Computed values

compound; space group; functional; density of states within about 0.4 eV of the Fermi energy [states/eV per atom]
tetragonal Al3 Nb1 Ru4; P4/mmm; vdW-DF; 0.555
orthorhombic Cu1 Ni7 Pt1 Ru3; Pmmm; LDA; 1.683